compound; symmetry; case; measured; theory; remark; calculated band gap [eV]
HfTlS2F; P21/m; (010) facet, film thickness 7.3 Å; -; HSE12; -; 3.50
AlAuTi; P63/mmc; -; -; r2SCAN; -; 0.00
Cu3YMg3; -; slab cut parallel to the (0001) plane, thickness t ≈ 9 Å (ordered-cell indices), Cd substitution at the outermost Mg sites; -; HSE12s; -; 0.00
Sc8Te11Se; C2; -; -; HSE06; -; 0.67
PtNa2O3; C2/m; -; -; DD-r²SCANH; -; 3.63
TiW2; I4/mmm; (110) surface, 11.1 Å film; -; HSE12s; -; 0.00
Ni4SrP2; -; slab cut parallel to the (001) plane, thickness t ≈ 9 Å (ordered-cell indices), Zr substitution at the outermost Sr sites; -; r2SCAN; -; 0.00
hexagonal LaH3O3; -; -; -; HISS; -; 6.27
La3Te2S; P-3m1; (11-20) surface, 8.6 Å film; -; HSE06; -; 0.00
CoIr2Ti4; R-3m; (10-11) facet, film thickness 10.9 Å; -; r²SCAN+rVV10; -; 0.00
VHf; Pm-3m; -; -; PBEsol+SOC; -; 0.00
Mg3RhCu2; P4/mmm; -; -; HSE06; -; 0.00
Sc2SbSe; R-3m; (11-20) facet, film thickness 9.9 Å; -; HSE06; -; 0.00
CoTi2; -; slab cut parallel to the (001) plane, approximately 10 Å thick, {100} in cubic notation, with zirconium replacing the outermost titanium; -; HSE12s; -; 0.00
Co2Pt2Ni3; R3m; (11-20) surface, 6.5 Å film; -; PBEsol; -; 0.00
Ni4ScMg3; P4/mmm; -; -; PBEsol; -; 0.00
ZrZn2F8; C2/m; -; -; HSE06; -; 7.02
Ag4Al3; R3m; (11-20) surface, 7.3 Å film; -; HSE06; -; 0.00
ErH3O3; P63/m; -; -; HSE06; not the ground state; 5.61
Nb3C2; R-3c; (0001) facet, film thickness 7.5 Å; -; PBEsol; -; 0.00
LuLiTe2; R-3m; (11-20) facet, film thickness 6.3 Å; -; HISS+SOC; -; 1.67
CaSrBa2Se3S; P1; -; -; HSE06; -; 2.84
VNbO4; C2/c; -; -; r2SCAN; -; 0.21
MgLaZn2In; I-4m2; -; -; r2SCAN; -; 0.00
Ni3Sr2; P-3m1; (10-10) facet, film thickness 7.0 Å; -; HSE03; -; 0.00
ZnCdSn2As4; P1; -; -; HSE06; -; 0.46
SnCuPd; I4/mmm; (001) facet, film thickness 13.5 Å; -; optB86b-vdW; -; 0.00
In3AsS3; Cm; (010) surface, 10.1 Å film; -; HSE06; -; 2.00
ZnNi2Co; I4/mmm; -; -; HSE06; -; 0.00
trigonal Te; P3121; (0001) surface, 7.9 Å film; bulk Te (P3121): band gap 0.32 eV (300 K, direct); HSEsol; -; 0.00
RhZnLa2O6; P21/c; -; -; HSE06; -; 1.46
ZnLiRbO2; I-4m2; (100) facet, film thickness 5.2 Å; -; HSE06; -; 2.28